When InAl₄N₂P₃ [No. 160] is calculated with DFT (PBEsol), the bulk modulus B0 is 103 GPa.
When RuCu₆Ni₂ [No. 71] is calculated with MACE-MPA-0 (machine-learned potential), the bulk modulus B0 is 155 GPa.
When LiNi₂Cu₉ [No. 164] is calculated with SevenNet-l3i5 (machine-learned potential), the bulk modulus B0 is 134 GPa.
When PdZnIn₄ [No. 123] is calculated with DFT (PBEsol), the bulk modulus B0 is 65 GPa.
We ran rVV10 on Sc2Se3 [R-3m] and found that its bulk modulus B0 is 38 GPa.
When La2AlSi [Pmc21] is calculated with DFT (PBEsol), the bulk modulus B0 is 60 GPa.
When MgHgZn2Te3Se [P1] is calculated with DFT (PBEsol), the bulk modulus B0 is 46 GPa.
In experiments on Mg2C3 (β, monoclinic, C2/m), the bulk modulus is 103 GPa. We ran HSE06 hybrid DFT on alpha-magnesium sesquicarbide and found that its bulk modulus B0 is 96 GPa.